DFT results

Crystal; Case; Method; Remark; Zn 2p core-level binding energy shift relative to the Zn average in the defect-free film [eV]
amorphous InGaZnO4; "Zn atom (neighbours O at 1.90, 1.97 and 2.03 Å; H at 1.78 Å; nearest metal Zn at 3.01 Å; 1.78 Å from the defect) at an O vacancy holding two H (charge +2; as one H on metal and a hydroxyl; the missing O was bonded to 3 In and 1 Zn; nearest metals In at 1.8 Å, Zn at 2.0 Å, In at 2.4 Å, In at 2.6 Å and Ga at 3.5 Å)"; HSE06 ΔSCF on r2SCAN geometries; "not checked against measurements; a learned potential made the glass; includes a lasting rearrangement of the glass; without the cell's charged background, about 0.2 eV higher per unit of positive charge"; 1.38